Calculated properties

- YbAu₂Si₂ [#139], (100) facet, 10.6 Å slab: r²SCAN E_vac − E_F 4.4 eV
- RuP₃ [#2], (001) facet, 3.6 Å slab: HSE E_vac − E_F 5.2 eV
- ThCd₂ [#191], (10-11) facet, 15.9 Å slab: mBEEF E_vac − E_F 3.7 eV
- Sr2GeAsSb [P-1], (010) surface, 14.0 Å film: GGA-PBEsol E_vac − E_F 3.3 eV
- MgPt3 [Pm-3m], (111) surface, 9.0 Å film: r2SCAN+SOC E_vac − E_F 4.9 eV
- HfRhPdSn [#216], (110) facet, 6.9 Å slab: GGA-PBEsol E_vac − E_F 4.2 eV
- Ag₂AsSe₃ [#44], (010) facet, 18.0 Å slab: rVV10 E_vac − E_F 5.3 eV
- Co₂PdNi₅ [#160], (11-20) facet, 5.0 Å slab: GGA-PBEsol E_vac − E_F 4.6 eV
- Ru₄RhPt₃ [#99], (110) facet, 7.6 Å slab: GGA-PBEsol E_vac − E_F 5.3 eV
- LaRhPdIn₂ [#129], (100) facet, 9.1 Å slab: BLYP E_vac − E_F 3.5 eV
- Mn₂Co₃Al [#65], (010) facet, 11.9 Å slab: r²SCAN E_vac − E_F 4.6 eV
- Ca4Pt3Ag [R-3m], (10-10) surface, 4.3 Å film: GGA-PBEsol E_vac − E_F 2.7 eV
- SrAgCrTe₃ [#11], (001) facet, 9.4 Å slab: r²SCAN (remark: doubtful) E_vac − E_F 5.2 eV
- Sc₂ZnN [#63], (001) facet, 8.8 Å slab: GGA-PBEsol E_vac − E_F 3.5 eV
- Ca₆PdBi₂, (10-10) film, ca. 7 Å thick, in the ordered crystal's own setting, outermost Ca sites occupied by Sr: r²SCAN E_vac − E_F 2.6 eV
- Sc4AuSe3 [P2/c], (110) surface, 9.8 Å film: r²SCAN E_vac − E_F 3.2 eV